DFT results

## Sc3InN4 (C2/m, no. 12), (0 1 0) facet, 8.0 Å thick film
DFT-PBE results
EA: 3.33 eV

## HfSnS4 (Imma, no. 74), neutral Hf-on-Sn antisite (Hf_Sn), 24-atom simulation cell, with respect to the elemental phases
RPBE results
remark: doubtful: it includes the strain energy of another functional's geometry
defect formation energy: -3.81 eV

## W4GaS8 (F-43m, no. 216), (0 0 1) facet, 4.9 Å thick film
DFT-PBE results
density of states within about 0.2 eV of the Fermi energy: 0.400 states/eV per atom

## LaAlO3 (I4/mcm, no. 140), neutral Al vacancy (V_Al), simulation box of 40 atoms
RPBE results
total spin magnetic moment of the cell: 2.998 μ_B
maximum site-projected spin moment: 0.204 μ_B

## MgCd3S2Se2 (Cm)
DFT-PBEsol results
remark: without LO-TO splitting
highest phonon wavenumber at q = 0 (without LO–TO splitting): 339 cm-1

## PtCu2 (I4/mmm, no. 139)
WC results
density of states within about 0.2 eV of the Fermi energy: 0.374 states/eV per atom
average vF: 7.891 10⁵ m/s

## Mg2Zn2S3Se (P3m1, no. 156), neutral Mg-on-Zn antisite (Mg_Zn) (next to 1 S and 3 Se), 32-atom simulation cell, with respect to the elemental phases
DFT-PBEsol results
defect formation energy: -1.00 eV

## CsCl-type AlRu, (1 1 0) facet, 10.5 Å thick film
BLYP results
remark: doubtful: it includes the strain energy of another functional's geometry
surface formation energy: 1.50 J/m^2

## willemite-II Si3N4 (I-43d, no. 220), O at the N position (O_N), 1-in-16 replacement
RPBE results
remark: doubtful
total spin magnetic moment of the cell: 0.311 μ_B
maximum site-projected spin moment: 0.032 μ_B

## SnGe (P-6m2)
DFT-PBE results
enthalpy of formation: 0.04 eV atom⁻¹

## In4AlSb2As3 (C2, no. 5)
PBE+SOC results
remark: doubtful: it includes the strain energy of another functional's geometry
formation energy referenced to the I-4 phases of In4AlSb5 and In4AlAs5: 13.30 meV atom⁻¹

## Th3P4-type Hf3N4, neutral N vacancy (V_N), nitrogen-rich, 28 atoms/cell
r²SCAN+rVV10 results
remark: doubtful: it includes the strain energy of another functional's geometry
defect formation energy: 4.12 eV